Simulation summary

formula  space group  case  method  remark  result
Al in place of one Ti atom 2.2 Å below the TiN(100) surface  -  -  BEEF-vdW on rescaled rev-vdW-DF2 geometries  the same calculation in rev-vdW-DF2 missed its lab check on pure metals  substitution energy of Al for Ti relative to bulk Al and bulk Ti 1.63 eV; seg. energy (ref. like site at depth 4.2 Å, negative favors this site) 0.09 eV
hydrogenated amorphous silicon nitride (SiN:H) with 20% H (modelled as Si44N62H26)  -  reaction Si-H + CH3OH → Si-OCH3 + H2 of one molecule with one Si-H bond, mean over 3 typical bonds  rev-vdW-DF2 on r2SCAN+rVV10 geometries  barely checked against measurements; the glass is a bond-switching model; probably about 0.2 eV too low, to judge by coupled cluster on molecules  reaction barrier measured from the free molecule and the empty glass 1.98 eV; energy barrier relative to the most stable pre-reaction complex at the bond 2.02 eV
reaction Si3H8* + Cl* → SiH3SiH2SiH2* + HCl* on Mo/Si-terminated tetragonal MoSi2(110)  -  -  harmonic transition-state theory on optB88-vdW//rev-vdW-DF2  the same calculation in rev-vdW-DF2 missed its lab check on barriers; a bond is so stretched that an adsorbate may be little more than its pieces  log10 of the site-normalized backward rate constant in s⁻¹ at unit coverages, 300 °C 12.6
bare W(110)  -  tetrakis(tert-butoxo)hafnium adsorbed on a full inhibitor layer of (dimethylamino)trimethylsilane (bound by SiMe3(NMe2) → SiC5H14N* + ½ H2; 2.0 per nm²), 1.48 nm² cell, gas at 10 Pa  transition-state theory on optB88-vdW//r2SCAN+rVV10  not checked against measurements; with estimated vibrations  log10 of the equilibrium fractional coverage by the intact molecule at 250 °C, ignoring reactions -7.5
bare Mo(110) surface  -  surface Mo atom (bonded to 10 Mo, and to N of the adsorbate; 0.1 Å above the adsorbate-free surface's top heavy atom) beside intact adsorbed NEt3, coverage 0.89 × 10¹⁴ cm⁻²  PBEsol ΔSCF on r2SCAN+rVV10 geometries  its lab check passed, but had no case like this  Fermi-referenced Mo 3d5/2 XPS binding energy calibrated to a single measured peak 227.79 eV; E$_B$(Mo 3d5/2) − E$_B$(substrate Mo 3d5/2) -0.11 eV
melt-quenched amorphous InGaZnO$_4$ (quench rate 270 K/ps)  -  O atom (bonded to 2 In and 1 Ga at 1.85 to 2.14 Å) (the higher in coupling of 2 such), defect-free quenched configuration #5  LAK on r2SCAN geometries  such values missed their lab check; a learned potential made the glass  ¹⁷O quadrupole coupling C_Q (eQV_zz/h) 4.94 MHz
amorphous SiO2 with 4.1 OH per nm², carrying the product of O-H* + Ru(dmpd)2 → O-Ru(dmpd)* + Hdmpd  -  H2 adsorbed, surface cell area 1.45 nm²  r2SCAN+rVV10  not checked against measurements; one patch of a glass that a learned potential made; the precursor's own reaction is doubtful; the slab has a lower form  molecular adsorption energy, E(surface + molecule) − E(surface) − E(molecule) -0.60 eV
amorphous ternary oxide containing indium and gallium in a mole ratio of 1 to 5  -  Ga atom (neighbours O at 1.94, 1.96, 1.99 and 1.99 Å; H at 1.60 Å; nearest metal Ga at 2.96 Å; 1.6 Å from the defect) at interstitial H (charge -1; as H on metal; nearest metals Ga at 1.6 Å, In at 2.5 Å, Ga at 3.0 Å, Ga at 3.2 Å and Ga at 3.5 Å)  r2SCAN  not checked against measurements; a learned potential made the glass; usually not the lowest form at this charge; without the cell's charged background, about 0.2 eV higher per unit of positive charge; with the core hole its sign may differ  Ga 1s XPS binding energy shift (initial-state approximation) referenced to the mean of all Ga sites in the defect-free film -0.39 eV; initial-state Ga 1s core-level binding energy shift relative to the same atom in the defect-free structure -0.47 eV
reaction Ru(EtCp)2* + H* → Ru(EtCp)* + EtCpH* on Ru(0001) precovered with 10.1 H per nm²  -  1.59 nm² cell, EtCpH: 1-ethylcyclopentadiene  harmonic transition-state theory on optB88-vdW//rev-vdW-DF2  the same calculation in rev-vdW-DF2 missed its lab check on clean surfaces' barriers; the search may have missed a lower arrangement of the layer; the path may rise further; only an estimate, as no saddle converged; may be too fast, as any rise to the separated fragments isn't counted  common logarithm of the rate constant of the forward reaction in s⁻¹ per site, at 200 °C and unit coverages 2.0; common logarithm of the rate constant of the forward reaction in s⁻¹ per site, at 300 °C and unit coverages 3.9; common logarithm of the rate constant of the forward reaction in s⁻¹ per site, at 400 °C and unit coverages 5.3
Pca2₁ ZrO$_2$  -  (111) film, biaxial strain ε = +1%, lowest-lying unconstrained +P to −P path found, 32 f.u.  r2SCAN+rVV10  the saddle is unconfirmed  transition-state cell volume normalized per cation site 33.88 Å^3; calculated E$_g$ (at the transition state) 4.5 eV
Sr:HfO$_2$ in the non-polar Pbcn phase, with Sr on 3.12% of cation sites and compensating V_O on 1.56% of O sites  -  -2% biaxial strain relative to the polar phase's (001) plane, lowest-energy orientation for this phase, one Hf$_{31}$SrO$_{63}$ SQS cell  r2SCAN+rVV10  -  Bader charge of Sr (average) 1.60 e; Bader charge of Hf (average) 2.73 e; Bader charge of O (average) -1.37 e
8-formula-unit SrHfO$_3$ perovskite supercell with 1 La substituted for Sr and 1 N for O  -  most stable configuration found, stress-free, Pm symmetry, pseudocubic setting (a ≤ b ≤ c)  PBEsol  not checked against measurements  lattice parameter a 4.068 Å; lattice constant b 4.070 Å; unit cell parameter c 4.082 Å; volume per formula unit 67.59 Å^3; mean interoctahedral B–X–B bond angle 155.4 deg; largest absolute difference between a cell angle and 90° 0.5 deg
homogeneous gas reaction MoOF$_4$ + BH$_3$ → MoH(BH$_2$O)F$_4$ (addition route)  -  -  transition-state theory with Eckart tunneling on ωB97M-V//ωB97X-D3(BJ)  not checked against measurements; may be far slower at low pressure  log10 of the bimolecular rate constant in cm³/(molecule·s) at 100 °C (high-pressure limit) -17.0; log10 of the bimolecular rate constant in cm³/(molecule·s) at 200 °C (high-pressure limit) -16.1; log10 of the bimolecular rate constant in cm³/(molecule·s) at 300 °C (high-pressure limit) -15.5; log10 of the bimolecular rate constant in cm³/(molecule·s) at 400 °C (high-pressure limit) -15.1
wurtzite GaN alloyed with Lu at 8.33% of the cation sites  -  (0001) film, -1% biaxial strain, Ga$_{44}$Lu$_4$N$_{48}$ SQS cell, homogeneous polarization switching via the h-BN-like structure  r2SCAN+rVV10  not checked against measurements  polarization switching barrier 567.0 meV per formula unit; energy of the polarization-reversed state with respect to the starting state, for a fixed dopant arrangement 0.1 meV per formula unit; spontaneous polarisation along c, taken as half the switched charge 133.0 μC cm⁻²
amorphous phase of In-Ga-Zn-O with 1:3:6 cation stoichiometry  -  Zn atom (neighbours O at 1.88, 1.92 and 2.03 Å; H at 1.72 Å; nearest metal Zn at 2.69 Å; 1.72 Å from the defect) at an O vacancy holding two H (charge +1; as two H on metals; the missing O was bonded to 4 Zn; nearest metals Zn at 1.8 Å, Zn at 2.1 Å, Zn at 2.5 Å, Zn at 2.8 Å and Ga at 3.4 Å)  r2SCAN  a learned potential made the glass; the structure isn't a minimum in HSE06; the isotropic part lacks core polarization; this form is never the stable one in HSE06  isotropic ⁶⁷Zn hyperfine coupling constant -21.8 MHz; ⁶⁷Zn hyperfine coupling A$_{xx}$ (smallest-magnitude principal value) -12.8 MHz; principal value of A(⁶⁷Zn) with the second-largest magnitude -23.3 MHz; principal ⁶⁷Zn hyperfine coupling constant of largest magnitude -29.2 MHz
H-capped silicon (100)-(2×1) surface, one H on each atom of the dimers  -  reaction Si-H* + MoCl5 → Si-Cl* + MoHCl4 at a full inhibitor layer of butylphosphonic acid (bound by BuPO3H2 + H* → PC4H10O3* + H2; 5.1 per nm²), A = 1.18 nm², P = 10 Pa  transition-state theory on optB88-vdW//r2SCAN+rVV10  not checked against measurements; a surface atom is drawn up, over an unknown barrier; from a constrained structure, not a true saddle; other bonds change too; the final products' energy is unknown; with estimated vibrations  log10 of the net turnover frequency in s⁻¹ at 250 °C, neglecting competing reactions -19.8; log10 of the net turnover frequency in s⁻¹ at 400 °C, neglecting competing reactions -15.5; log10 of the net turnover frequency in s⁻¹ at 550 °C, neglecting competing reactions -12.7
4H-silicon carbide  -  interstitial boron, spin state with total moment 0 μB for defect charge +3 and 1 μB for defect charge +2, metastable form of the defect at charge +3  HSE06  -  (3+/2+) defect level above the top of the valence band 0.78 eV; (3+/2+) defect level below the bottom of the conduction band 2.36 eV
Al  Fm-3m  Ta on Al's site at the 1/2⟨110⟩ edge dislocation, Burgers vector 1/2⟨110⟩, line along ⟨112⟩, glide plane (111), one defect per 9.8 Å of line  PBEsol  -  d$_{NN}$(Ta) in the bulk 2.81 Å; net charge on the tantalum atom from Löwdin population analysis, in the bulk 0.04 e
aqueous cleavage of the B-O bond of B(OH)2-OH by H2O2 (keeping its O-O bond)  -  3 additional explicit water molecules, 1 M etchant, associative mechanism  LC-ωPBE-D3(BJ)/SMD//B3LYP-D4  this method missed its lab check  Gibbs free energy of the reactant complex relative to the separated reactants at 25 °C 26.8 kJ mol⁻¹; ΔG of the first intermediate (adduct) vs. separated reactants at 25 °C 61.2 kJ mol⁻¹; free energy of intermediate 2 (an adduct) with respect to the isolated reactants at 25 °C 49.6 kJ mol⁻¹; Gibbs free energy of TS3 (B-O bond cleavage) relative to the separated reactants at 25 °C 59.5 kJ mol⁻¹; ΔG of the product complex vs. separated reactants (25 °C) 32.9 kJ mol⁻¹
Ge dangling bond (backed by two Ge and one Si) with added H near the interface of SiO2 on relaxed Si0.25Ge0.75(001)  -  z = 0.5 Å into Si$_{0.25}$Ge$_{0.75}$, with z = 0 at interface 2  HSE06  one site in one model  spin-only total magnetic moment of the supercell, charge state 0 0.00 μ_B
β-Si3N4  P63/m  Mn on Si's site, charge -1, spin 2, about Cs symmetry, nucleus: N with 2 Si at 1.67 Å and 1 Mn at 1.93 Å, 1.93 Å from the atom with the most spin, mean of 2 alike  r2SCAN on HSE06 geometries  -  ¹⁴N quadrupole coupling constant e²qQ/h 0.98 MHz; Voronoi spin population of the atom 0.089 electrons
gaseous RuOI2  -  name: diiodooxoruthenium  B2GP-PLYP-D3(BJ)//ωB97X-D3(BJ)  not checked against measurements; a ground state's spin is unsure  adiabatic ionization energy (AIE) 8.56 eV; EA_ad 2.83 eV
•N=Si2 center near the interface of Si$_3$N$_4$ on Si(001)  -  0.0 Å into the Si from interface 2, total charge +1, reaction: among the atoms of N-H + H in a bond of the channel, a step that breaks Si-H and Si-H and forms Si-Si and N-H  HISS  one path at one site in one model; a more direct path may be much lower; the reactants have a lower arrangement; the same calculation in HSE06 missed its lab check  energy barrier from the initial state to the transition state 0.68 eV
sp²-bonded amorphous phase of BN  -  one Ne atom, guest in the most stable position of one cell, its centre 3.01 Å from the nearest atom of the empty glass, nearest guest–host pair Ne–B at 3.07 Å  rev-vdW-DF2 on r2SCAN+rVV10 geometries  not checked against measurements; the glass is a bond-switching model; bonds of the glass change; counted from a lower form of the glass  incorporation energy E$_{inc}$ (free-gas reference, negative means bound) -0.13 eV
a-Al$_2$O$_3$ with F coverage of 7.2 nm⁻²  -  intact adsorbed BCl3, coverage 0.90 × 10¹⁴ cm⁻²  r2SCAN on r2SCAN+rVV10 geometries  one small patch, and a learned potential made the glass; the surface is metastable, as it has a lower form; partly dissociated, with a bond stretched by over 18%; at best metastable, as a reacted form is lower; a bond of the surface opens  vacuum-level shift upon adsorption (vs. the adsorbate-free surface) 0.14 eV
amorphous phase of In-Ga-Zn-O with 3:1:1 cation stoichiometry  -  In atom (bonded to 6 O; 3.24 Å from the defect) at an O vacancy holding one H (charge +1; as H on metal; the missing O was bonded to 3 In; nearest metals In at 2.0 Å, In at 2.1 Å, In at 2.2 Å, In at 3.2 Å and Ga at 3.6 Å)  r2SCAN  not checked against measurements; a learned potential made the glass; without the cell's charged background, about 0.2 eV higher per unit of positive charge; with the core hole its sign may differ  In 1s XPS binding energy shift (initial-state approximation) referenced to the mean of all In sites in the defect-free film -0.11 eV; initial-state In 1s core-level binding energy shift relative to the same atom in the defect-free structure 0.03 eV
iridium (Ir)  Fm$\bar{3}$m, #225  free-standing (100) slab, 0.77 nm thick,, 4 atomic layers thick, top surface covered by an ordered oxygen overlayer at 6.7 atoms nm⁻²  PBEsol + non-self-consistent spin-orbit coupling on rescaled r2SCAN geometries  -  Fermi-level DOS normalized per conductor atom 1.21 states/(eV atom)
TiB2  P6/mmm  interstitial O, most stable site, O next to 1 B  r2SCAN  rough, from a coarse k-mesh  defect relaxation volume 10.4 Å^3
gallium(III) arsenide (GaAs)  -  carbon-for-arsenic substitution next to an arsenic antisite on the gallium site, charge -1, C3v symmetry, atom: the defect's C, with 3 Ga and 1 As as neighbours  r2SCAN  the cell may be too small  ω$_E$ (stiffest axis, all other atoms clamped) 523 cm⁻¹; single-atom vibrational frequency along the axis of intermediate stiffness with all other atoms frozen 523 cm⁻¹; lowest vibrational wavenumber from the single-atom partial Hessian (all other atoms frozen) 436 cm⁻¹
gallium(III) nitride (GaN)  -  argon hopping between interstitial positions, path: the lowest for long-range travel within one plane, charge 0  HSE06  not checked against measurements  barrier height for migration 1.20 eV; volume of migration, defined as +∂E$_m$/∂p 1.2 Å^3; rate of change of the diffusion barrier with equibiaxial tensile strain in the (001) plane -236 meV/%; min. dE_m/dε over orientations (uniaxial stress ∥ [100], tensile ε > 0) -85 meV/%; (∂E$_m$/∂ε)_max over orientations, uniaxial stress along [100], tension positive -70 meV/%
reaction 3 RhCl(PF3)2(g) + 11 SiH3Cl(g) → Rh3Si4(s) + 6 PF3(g) + 7 SiCl2(g) + 33/2 H2(g)  -  -  optB88-vdW//rev-vdW-DF2  this method missed its lab check, putting depositions too far uphill  reaction energy without zero-point or thermal corrections 1.67 eV; Δ$_r$G at 200 °C, p$_i$ = 1 bar for every gas -8.68 eV; Δ$_r$G at 300 °C, p$_i$ = 1 bar for every gas -10.58 eV; Δ$_r$G at 400 °C, p$_i$ = 1 bar for every gas -12.49 eV
copper (Cu)  Fm$\bar{3}$m, #225  Si_Cu–Si_Cu defect pair, supercell size 108 sites, actual separation 5.08 Å, lattice-site separation 5.05 Å, 1 shared neighboring host atom  RPBE on rescaled r2SCAN geometries  the same calculation in r2SCAN missed its lab check on indium's pairs in Cu and Ag; may not be converged with the k-mesh  binding energy (positive for attraction) 0.019 eV